First-principles data

## Ta6Ni16Si7 in Fm-3m
PBEsol, at 300 K with vibrations results
atomic volume at 300 K with phonon contributions (PBEsol): 11.97 Å3/atom